Simulation summary

HSE12 run on HfPtSe2Te2 in P-3m1, neutral Hf vacancy, 24-atom cell finished: density of states within about 0.4 eV of the Fermi level = 0.292 states/eV per atom
r²SCAN run on TiCo2Al2 in I4/mmm, neutral Al-on-Co antisite, 25-atom cell finished: density of states within about 0.4 eV of the Fermi level = 0.725 states/eV per atom, spin polarisation near the Fermi level = -36.34 %, net spin moment of the cell = 14.16 μB, largest spin moment on one atom = 1.717 μB
r²SCAN run on tantalum molybdenum aluminum nitride Ta₂MoAlN₂ in P4/nmm, tetragonal finished: density of states within about 0.4 eV of the Fermi level = 0.293 states/eV per atom
v2-sregTM run on AlB2-type yttrium disilicide, Ru_Si, 1 out of 16 finished: density of states within about 0.4 eV of the Fermi level = 0.418 states/eV per atom
LDA run on nickel arsenide Ni₂As in Fm3̄m, cubic finished: density of states within about 0.4 eV of the Fermi level = 0.803 states/eV per atom
r²SCAN run on Zr₃TiSb₂As₂ in P3m1, trigonal, Y_Zr (site 2 of 3), 1 out of 12 finished: density of states within about 0.4 eV of the Fermi level = 0.400 states/eV per atom
TASK run on 4H hexagonal elemental silver, W_Ag (site 1 of 2), 1 out of 36 (remark: doubtful) finished: density of states within about 0.4 eV of the Fermi level = 0.310 states/eV per atom
r²SCAN+D3(BJ)+SOC run on HfSnS₂Te₂ in P3m1, trigonal finished: density of states within about 0.4 eV of the Fermi level = 0.260 states/eV per atom
GGA-PBEsol run on intermetallic Mn₆CoPt in P4/mmm, tetragonal, Ir_Co, 1 out of 4 (remark: doubtful) finished: density of states within about 0.4 eV of the Fermi level = 0.861 states/eV per atom, spin polarisation near the Fermi level = -6.47 %, net spin moment of the cell = 8.998 μB, largest spin moment on one atom = 2.600 μB
HSE run on zinc tin arsenide Zn₂SnAs₃ in Cc, monoclinic finished: density of states within about 0.4 eV of the Fermi level = 0.345 states/eV per atom
r²SCAN run on cubic perovskite SrFeO3 in Pm-3m, Cr substituting for Fe, 1 in 7 finished: density of states within about 0.4 eV of the Fermi level = 0.237 states/eV per atom, spin polarisation near the Fermi level = 41.83 %, net spin moment of the cell = 25.55 μB, largest spin moment on one atom = 3.361 μB
GGA-PBEsol run on intermetallic TaIr₂Cu in I4/mmm, tetragonal, neutral v_Cu, supercell size: 32 atoms finished: density of states within about 0.4 eV of the Fermi level = 0.611 states/eV per atom